Ag2BiCs4P (Amm2, No. 38) / hybrid DFT (HSE06) / enthalpy of formation -0.4 eV per atom
In5AlN4As2 (P3m1) / DFT-PBEsol / enthalpy of formation 0.0 eV per atom
Ag3AuCaIn2Mg (R-3m, No. 166) / SevenNet-0 (machine-learned potential) / enthalpy of formation -0.3 eV per atom
Al5N2PAs2 (R3m), R3m order with 10% unlike pairs / DFT (r2SCAN) / enthalpy of formation -0.7 eV per atom
AsP2SeY4 (P2/m, No. 10) / DFT-PBEsol / enthalpy of formation -1.8 eV per atom
In4Ga4Se7Te (P3m1) / rev-vdW-DF2 / enthalpy of formation -0.5 eV per atom
GeOZr3 (Cmcm, No. 63) / DFT (r2SCAN) / enthalpy of formation -1.6 eV per atom
P2ScTi (R-3m, No. 166) / N12 / enthalpy of formation -1.3 eV per atom
MgPb4Se2Te3 (I4mm, No. 107) / r2SCAN+rVV10 / enthalpy of formation -0.6 eV per atom
P6PtSr (C2/m, No. 12) / SOGGA / enthalpy of formation -0.4 eV per atom
Cl4I2Na2Sn (I4/mmm, No. 139) / PBEsol+D3(BJ) / enthalpy of formation -1.3 eV per atom
Y8AsP3Sb4 (I4/mmm) / r2SCAN+SOC / enthalpy of formation -1.6 eV per atom
Mg2LaWO6 (R3) / DFT (r2SCAN) / enthalpy of formation -2.9 eV per atom
C2V2W (Cmc2_1, No. 36) / DFT-PBEsol / enthalpy of formation -0.4 eV per atom
Ni3Rh5 (I-4m2, No. 119) / MACE-MPA-0 (machine-learned potential) / enthalpy of formation 0.0 eV per atom
Pb4Se7TeZn4 (P3m1, No. 156) / DFT-PBEsol / enthalpy of formation -0.4 eV per atom
Ge2Mo2Nb (P4/mbm, No. 127) / MS1 (remark: doubtful: it includes the strain energy of another functional's geometry) / enthalpy of formation -0.1 eV per atom
Hg2PbTe3 (Cmc21) / DFT (r2SCAN) / enthalpy of formation -0.2 eV per atom
Ta5Ag3 (C2/m) / DFT (r2SCAN) / enthalpy of formation 0.4 eV per atom
Ni3P2 (P-4m2, No. 115) / DFT-PBEsol / enthalpy of formation -0.5 eV per atom
Ba3Cu2O5 (Immm, No. 71) / BEEF-vdW (remark: doubtful: it includes the strain energy of another functional's geometry) / enthalpy of formation -1.9 eV per atom
NaAcFeH6 (P3m1) / DFT (r2SCAN) / enthalpy of formation -0.4 eV per atom
Cu3Tl2SeS (R3m) / BLYP (remark: doubtful: it includes the strain energy of another functional's geometry) / enthalpy of formation -0.1 eV per atom
Be4CdS2Se3 (Imm2, No. 44) / DFT-PBEsol / enthalpy of formation -0.8 eV per atom